Calculated properties

| compound | symmetry | case | method | remark | result |
|---|---|---|---|---|---|
| ordered Cd0.75Hg0.25S0.5Se0.5 | R3m | - | TASK | - | calculated electronic band gap 1.26 eV |
| MgTi3N | Pm-3m | - | PET-OMat-S (machine-learned potential) | - | formation energy per atom -0.75 eV atom⁻¹ |
| Co3PtY4 | P4/mmm | - | DFT (PBEsol) | - | formation energy per atom -0.34 eV atom⁻¹ |
| AgCsNpS3 | Cmcm | +2.4% biaxial strain in the (001) plane | DFT (PBEsol) | - | net magnetization 0.50 μB/atom |
| CdMg2S2Te | Cmc21 | - | PET-OMAD-S+D3(BJ) (machine-learned potential) | - | volume 25.3 Å³ per atom |
| SeTe2Zn3 | I-4m2 | - | Stillinger-Weber (force field) | - | lowest zone-centre optic mode frequency (negative when imaginary) 74.02 1/cm |
| Sc3Ga | Immm | - | rMS-RPBEl | - | density of states N(E) averaged over approximately E_F ± 0.2 eV 0.896 states/eV per atom; mean carrier speed at the Fermi energy 2.762 10⁵ m/s; ΔE (vs. P63/mmc phase) -31.39 meV atom⁻¹ |
| ordered Cd0.8Hg0.2Te0.4Se0.6 | Cm | -1.5% biaxial strain in the (100) plane | SevenNet-l3i5 (machine-learned potential) | - | volume 32.1 Å³ per atom |
| ordered In0.8Al0.2P0.8Sb0.2 | R3m | - | SCAN | - | calculated electronic band gap 0.00 eV |
| C2Mg2NbZr3 | P3m1 | - | DFT (r2SCAN) | - | volumetric mass density 4.980 g cm⁻³; mean nearest-neighbor separation 2.498 angstrom; unit-cell edge length a 3.293 angstrom; c lattice constant 15.60 angstrom; ⟨d⟩ from the Mg site to its 12 NNs 3.287 angstrom |
| La3RhZn3Sn2 | P-62m | - | DFT (r2SCAN) | - | volume 24.1 Å³ per atom |
| BiISr2 | R-3m | - | PET-OMat-S (machine-learned potential) | - | compression modulus 19 GPa |
| half-Heusler TiPtGe | F-43m | +0.75% uniaxial strain along [110] | DFT (PBEsol) | doubtful | CBM effective mass 0.54 m₀ |
| SnSi5 | R32 | on the lattice of GeSi5 | hybrid DFT (HSE06) | - | calculated min. direct gap 1.446 eV |
| Ag5AlPd3 | Imm2 | -1.2% biaxial strain in the (010) plane | DFT (r2SCAN) | - | density of states N(E) averaged over approximately E_F ± 0.2 eV 0.270 states/eV per atom; strain-induced change in total energy 2.312 meV atom⁻¹; direction-averaged in-plane stress σ_ip (positive for tension) -1.831 GPa |
| ReS8TaW2 | Cm | +2% uniaxial strain along [001] | r2SCAN+D3(BJ) | - | volume 18.2 Å³ per atom |